DFT results

At the r2SCAN+rVV10 level, one Ar atom in amorphous SnO2 (at one cell's lowest site, centred 2.3 Å from the nearest atom of the undisturbed glass, closest contact Ar to O 2.60 Å, at rest) (remark: a learned potential made the glass) shows a maximum guest harmonic frequency in the frozen-host approximation of 240 1/cm, a 2nd highest harmonic eigenfrequency of the guest with the glass immobilised of 160 1/cm and a harmonic vibrational frequency of the guest's 3rd highest mode with the glass atoms frozen of 130 1/cm.

At the r2SCAN+rVV10 level, one Xe atom in vitreous TiSi2O6 (lowest-energy interstitial site of one cell, centre 3.24 Å from the nearest pristine host atom, shortest contact with the host Xe···O 3.39 Å, static configuration) (remark: a learned potential made the glass; bonds of the glass change) shows a maximum guest harmonic frequency in the frozen-host approximation of 70 1/cm, a 2nd highest harmonic eigenfrequency of the guest with the glass immobilised of 50 1/cm and a harmonic vibrational frequency of the guest's 3rd highest mode with the glass atoms frozen of 30 1/cm.

According to r2SCAN+rVV10, one NO molecule in a-SiO2 with OH:Si = 1:6 (Si36O75H6 cell) (TS geometry at one supercell's bottleneck, centred 2.35 Å from the nearest atom of the empty host, with a closest N–O contact of 2.58 Å) (remark: the glass is a bond-switching model; the search can miss sites where the gas takes an electron or reacts) has a maximum guest harmonic frequency in the frozen-host approximation of 1970 1/cm, a 2nd highest harmonic eigenfrequency of the guest with the glass immobilised of 240 1/cm, a harmonic vibrational frequency of the guest's 3rd highest mode with the glass atoms frozen of 200 1/cm, a 4th highest harmonic frequency of the guest (host atoms fixed) of 130 1/cm and a 5th highest harmonic frequency of the guest (host atoms fixed) of 110 1/cm.

At the r2SCAN+rVV10 level, one NH3 molecule in SiOₓ (amorphous, x = 1.75, cell formula Si40O70) (at one cell's bottleneck, in a ring of 7 Si and 6 O atoms, centred 2.39 Å from the nearest atom of the undisturbed glass, closest contact H to O 2.02 Å, at the transition state) (remark: the glass is a bond-switching model) shows a 7th highest harmonic frequency of the guest (host atoms fixed) of 380 1/cm, a 8th highest harmonic frequency of the guest (host atoms fixed) of 360 1/cm, a 9th highest harmonic frequency of the guest (host atoms fixed) of 330 1/cm, a 10th highest harmonic frequency of the guest (host atoms fixed) of 260 1/cm and a 11th highest harmonic frequency of the guest (host atoms fixed) of 130 1/cm.

At the r2SCAN+rVV10 level, one NO molecule in SiO2 (amorphous, ordinary density, from bond switching) (lowest-energy interstitial site of one cell, centre 3.14 Å from the nearest pristine host atom, shortest contact with the host N···O 3.05 Å, static configuration) (remark: the glass is a bond-switching model; the search can miss sites where the gas takes an electron or reacts) shows a maximum guest harmonic frequency in the frozen-host approximation of 1990 1/cm, a 2nd highest harmonic eigenfrequency of the guest with the glass immobilised of 130 1/cm, a harmonic vibrational frequency of the guest's 3rd highest mode with the glass atoms frozen of 90 1/cm, a 4th highest harmonic frequency of the guest (host atoms fixed) of 70 1/cm and a 5th highest harmonic frequency of the guest (host atoms fixed) of 60 1/cm.

According to r2SCAN+rVV10, one CO2 molecule in vitreous GeSe2 (TS geometry at one supercell's bottleneck, centred 2.13 Å from the nearest atom of the empty host, with a closest O–Se contact of 2.97 Å) (remark: a learned potential made the glass) has a maximum guest harmonic frequency in the frozen-host approximation of 2390 1/cm, a 2nd highest harmonic eigenfrequency of the guest with the glass immobilised of 1340 1/cm, a harmonic vibrational frequency of the guest's 3rd highest mode with the glass atoms frozen of 610 1/cm, a 4th highest harmonic frequency of the guest (host atoms fixed) of 580 1/cm, a 5th highest harmonic frequency of the guest (host atoms fixed) of 190 1/cm and a 6th highest harmonic frequency of the guest (host atoms fixed) of 130 1/cm.

At the r2SCAN+rVV10 level, one HF molecule in SiOₓ (amorphous, x = 1.5, cell formula Si44O66) (at one cell's bottleneck, in a ring of 8 Si and 7 O atoms, centred 1.81 Å from the nearest atom of the undisturbed glass, closest contact H to O 1.68 Å, at the transition state) (remark: the glass is a bond-switching model) shows a maximum guest harmonic frequency in the frozen-host approximation of 3480 1/cm, a 2nd highest harmonic eigenfrequency of the guest with the glass immobilised of 890 1/cm, a harmonic vibrational frequency of the guest's 3rd highest mode with the glass atoms frozen of 530 1/cm, a 4th highest harmonic frequency of the guest (host atoms fixed) of 300 1/cm and a 5th highest harmonic frequency of the guest (host atoms fixed) of 180 1/cm.

According to r2SCAN+rVV10, one N2 molecule in borosilicate glass with four B to 15 Si (modelled as Si30B8O72) (at one cell's bottleneck, in a ring of 7 Si, 3 B and 10 O atoms, centred 2.42 Å from the nearest atom of the undisturbed glass, closest contact N to B 2.66 Å, at the transition state) (remark: the glass is a bond-switching model) has a maximum guest harmonic frequency in the frozen-host approximation of 2490 1/cm, a 2nd highest harmonic eigenfrequency of the guest with the glass immobilised of 240 1/cm, a harmonic vibrational frequency of the guest's 3rd highest mode with the glass atoms frozen of 200 1/cm, a 4th highest harmonic frequency of the guest (host atoms fixed) of 110 1/cm and a 5th highest harmonic frequency of the guest (host atoms fixed) of 90 1/cm.

At the r2SCAN+rVV10 level, one He atom in vitreous Hf2Si2O5N2 (at one cell's bottleneck, in a ring of 2 Hf, 2 Si, 1 N and 3 O atoms, centred 1.87 Å from the nearest atom of the undisturbed glass, closest contact He to O 2.06 Å, at the transition state) (remark: a learned potential made the glass) shows a maximum guest harmonic frequency in the frozen-host approximation of 760 1/cm and a 2nd highest harmonic eigenfrequency of the guest with the glass immobilised of 590 1/cm.

According to r2SCAN+rVV10, one H2 molecule in amorphous Zr2Al2O7 (at one cell's lowest site, centred 2.26 Å from the nearest atom of the undisturbed glass, closest contact H to O 2.01 Å, at rest) (remark: a learned potential made the glass; for the intact gas, which may also react with the glass) has a maximum guest harmonic frequency in the frozen-host approximation of 4090 1/cm, a 2nd highest harmonic eigenfrequency of the guest with the glass immobilised of 860 1/cm, a harmonic vibrational frequency of the guest's 3rd highest mode with the glass atoms frozen of 730 1/cm, a 4th highest harmonic frequency of the guest (host atoms fixed) of 660 1/cm, a 5th highest harmonic frequency of the guest (host atoms fixed) of 580 1/cm and a 6th highest harmonic frequency of the guest (host atoms fixed) of 460 1/cm.

According to r2SCAN+rVV10, one H2O molecule in vitreous Nb2O5 (lowest-energy interstitial site of one cell, centre 2.4 Å from the nearest pristine host atom, shortest contact with the host H···O 1.64 Å, static configuration) (remark: a learned potential made the glass; for the intact gas, which may also react with the glass) has a 7th highest harmonic frequency of the guest (host atoms fixed) of 420 1/cm, a 8th highest harmonic frequency of the guest (host atoms fixed) of 270 1/cm and a 9th highest harmonic frequency of the guest (host atoms fixed) of 180 1/cm.

According to r2SCAN+rVV10, one Ne atom in vitreous Al2SiO5 (at one cell's bottleneck, in a ring of 4 Al, 2 Si and 6 O atoms, centred 1.43 Å from the nearest atom of the undisturbed glass, closest contact Ne to O 2.23 Å, at the transition state) (remark: a learned potential made the glass) has a maximum guest harmonic frequency in the frozen-host approximation of 410 1/cm and a 2nd highest harmonic eigenfrequency of the guest with the glass immobilised of 170 1/cm.

At the r2SCAN+rVV10 level, one Ar atom in vitreous Y2O3 (lowest-energy interstitial site of one cell, centre 1.04 Å from the nearest pristine host atom, shortest contact with the host Ar···O 2.84 Å, static configuration) (remark: a learned potential made the glass; bonds of the glass change) shows a maximum guest harmonic frequency in the frozen-host approximation of 200 1/cm, a 2nd highest harmonic eigenfrequency of the guest with the glass immobilised of 150 1/cm and a harmonic vibrational frequency of the guest's 3rd highest mode with the glass atoms frozen of 80 1/cm.

According to r2SCAN+rVV10, one Ar atom in vitreous MgSiO3 (at one cell's bottleneck, in a ring of 5 Mg, 2 Si and 7 O atoms, centred 1.27 Å from the nearest atom of the undisturbed glass, closest contact Ar to O 2.48 Å, at the transition state) (remark: a learned potential made the glass; bonds of the glass change) has a maximum guest harmonic frequency in the frozen-host approximation of 280 1/cm and a 2nd highest harmonic eigenfrequency of the guest with the glass immobilised of 200 1/cm.

According to r2SCAN+rVV10, one Ne atom in vitreous La2Si2O7 (at one cell's bottleneck, in a ring of 3 La, 1 Si and 4 O atoms, centred 1.3 Å from the nearest atom of the undisturbed glass, closest contact Ne to O 2.42 Å, at the transition state) (remark: a learned potential made the glass; bonds of the glass change) has a maximum guest harmonic frequency in the frozen-host approximation of 310 1/cm and a 2nd highest harmonic eigenfrequency of the guest with the glass immobilised of 220 1/cm.

According to r2SCAN+rVV10, one N2 molecule in amorphous Na2Si2O5 (at one cell's lowest site, centred 1.07 Å from the nearest atom of the undisturbed glass, closest contact N to Na 2.51 Å, at rest) (remark: a learned potential made the glass; bonds of the glass change) has a maximum guest harmonic frequency in the frozen-host approximation of 2470 1/cm, a 2nd highest harmonic eigenfrequency of the guest with the glass immobilised of 240 1/cm, a harmonic vibrational frequency of the guest's 3rd highest mode with the glass atoms frozen of 190 1/cm, a 4th highest harmonic frequency of the guest (host atoms fixed) of 170 1/cm, a 5th highest harmonic frequency of the guest (host atoms fixed) of 140 1/cm and a 6th highest harmonic frequency of the guest (host atoms fixed) of 110 1/cm.

According to r2SCAN+rVV10, one triplet O2 molecule in vitreous GeO2 (lowest-energy interstitial site of one cell, centre 2.96 Å from the nearest pristine host atom, shortest nonbonded contact O···O 2.95 Å, static configuration) (remark: a learned potential made the glass; the search can miss sites where the gas takes an electron or reacts) has a maximum guest harmonic frequency in the frozen-host approximation of 1630 1/cm, a 2nd highest harmonic eigenfrequency of the guest with the glass immobilised of 100 1/cm, a harmonic vibrational frequency of the guest's 3rd highest mode with the glass atoms frozen of 90 1/cm, a 4th highest harmonic frequency of the guest (host atoms fixed) of 80 1/cm, a 5th highest harmonic frequency of the guest (host atoms fixed) of 60 1/cm and a 6th highest harmonic frequency of the guest (host atoms fixed) of 40 1/cm.

At the r2SCAN+rVV10 level, one H2O molecule in amorphous In2O3 (at one cell's lowest site, centred 1.82 Å from the nearest atom of the undisturbed glass, closest contact H to O 1.30 Å, at rest) (remark: a learned potential made the glass; for the intact gas, which may also react with the glass; a lower site may be missing) shows a maximum guest harmonic frequency in the frozen-host approximation of 1970 1/cm, a 2nd highest harmonic eigenfrequency of the guest with the glass immobilised of 1610 1/cm, a harmonic vibrational frequency of the guest's 3rd highest mode with the glass atoms frozen of 1350 1/cm, a 4th highest harmonic frequency of the guest (host atoms fixed) of 1280 1/cm, a 5th highest harmonic frequency of the guest (host atoms fixed) of 1250 1/cm and a 6th highest harmonic frequency of the guest (host atoms fixed) of 1100 1/cm.

According to r2SCAN+rVV10, one H2 molecule in amorphous ZnSnO3 (at one cell's bottleneck, centred 1.38 Å from the nearest atom of the undisturbed glass, closest contact H to Zn 1.87 Å, at the transition state) (remark: a learned potential made the glass; bonds of the glass change; for the intact gas, which may also react with the glass; the gas reacts beyond the saddle; the energy may include a settling of the glass) has a maximum guest harmonic frequency in the frozen-host approximation of 4020 1/cm, a 2nd highest harmonic eigenfrequency of the guest with the glass immobilised of 950 1/cm, a harmonic vibrational frequency of the guest's 3rd highest mode with the glass atoms frozen of 890 1/cm, a 4th highest harmonic frequency of the guest (host atoms fixed) of 700 1/cm and a 5th highest harmonic frequency of the guest (host atoms fixed) of 360 1/cm.

At the r2SCAN+rVV10 level, one H2 molecule in amorphous ZrSiO4 (at one cell's lowest site, centred 2.81 Å from the nearest atom of the undisturbed glass, closest contact H to O 2.61 Å, at rest) (remark: a learned potential made the glass) shows a maximum guest harmonic frequency in the frozen-host approximation of 4350 1/cm, a 2nd highest harmonic eigenfrequency of the guest with the glass immobilised of 340 1/cm, a harmonic vibrational frequency of the guest's 3rd highest mode with the glass atoms frozen of 270 1/cm, a 4th highest harmonic frequency of the guest (host atoms fixed) of 230 1/cm, a 5th highest harmonic frequency of the guest (host atoms fixed) of 200 1/cm and a 6th highest harmonic frequency of the guest (host atoms fixed) of 140 1/cm.